When the Σ7 (321)[-111] symmetric tilt grain boundary in rock-salt HfN is calculated with r²SCAN, the smallest Hf-Hf interatomic spacing is 2.85 angstrom, the minimum interatomic distance between Hf and N is 2.09 angstrom and the smallest N-N interatomic spacing is 2.89 angstrom.

We ran r²SCAN on the (-221) twin boundary in m-HfO2 (remark: may depend on the cell's size) and found that its smallest Hf-Hf interatomic spacing is 3.28 angstrom, its minimum interatomic distance between Hf and O is 1.93 angstrom and its smallest O-O interatomic spacing is 2.38 angstrom.